Q: What does ωB97M-V//ωB97X-D3(BJ) give for gaseous mmp⁺ (rearranged, cation of: 1-methoxy-2-methyl-2-propoxyl radical)?
A: The ground-state spin multiplicity is 1.

Task: estimate the ωB97M-V//ωB97X-D3(BJ) result for gaseous Mo(NtBu)2(OH)⁺ (cation of: bis(tert-butylimido)(hydroxo)molybdenum).
Answer: ground-state spin multiplicity 1

Q: What does ωB97M-V//ωB97X-D3(BJ) give for gaseous Hf(NMe2)2(OMe)⁺ (cation of: bis(dimethylamido)(methoxo)hafnium)?
A: The ground-state spin multiplicity is 1.

Task: estimate the ωB97M-V//ωB97X-D3(BJ) result for gaseous NbOCl (name: chlorooxoniobium).
Answer: ground-state spin multiplicity 3

Task: estimate the ωB97M-V//ωB97X-D3(BJ) result for gaseous Nb(OMe)2⁺ (cation of: dimethoxoniobium).
Answer: ground-state spin multiplicity 3

Q: What does ωB97M-V//ωB97X-D3(BJ) give for gaseous SnMe2I⁺ (cation of: iododimethyltin)?
A: The ground-state spin multiplicity is 1.

Q: What does ωB97M-V//ωB97X-D3(BJ) give for gaseous Ni(C2H4) (name: (ethylene)nickel)?
A: The ground-state spin multiplicity is 1.

Q: What does ωB97M-V//ωB97X-D3(BJ) give for gaseous Rh(NH2)⁺ (cation of: amidorhodium)?
A: The ground-state spin multiplicity is 4.